Calculated properties

Formula  Space group  Case  Theory  Result
Y2CaAs2  P4/mbm, tetragonal  (101) surface plane, 10.5 Å film  vdW-DF-cx  density of electronic states g(E) within roughly 0.2 eV on either side of the Fermi level 0.517 states/eV per atom
Zr2PdH2  -  (100) film, about 8 Å thick, with Br for the outermost H  GGA-PBEsol  density of electronic states g(E) within roughly 0.2 eV on either side of the Fermi level 0.696 states/eV per atom
ZnCuTe2  P3m1, trigonal  -  HSE  density of electronic states g(E) within roughly 0.2 eV on either side of the Fermi level 0.409 states/eV per atom; average vF 5.553 10⁵ m/s
ScYSb  P4/nmm, tetragonal  (100) surface plane, 6.4 Å film  r²SCAN  density of electronic states g(E) within roughly 0.2 eV on either side of the Fermi level 1.269 states/eV per atom